- InGa4AlN6(010) surface (space group Cm, #8), 14.7 Å thin film: CHGNet 0.3.0+D3(BJ) (machine-learned potential) surface energy 1.3 J/m2
- h-BN-type magnesium oxide(10-10) surface, 15.2 Å thin film: PBE surface energy 1.1 J/m2; vs measured: MgO (Fm-3m): mean surface energy 1.15 J/m² (surface enthalpy, heat of solution)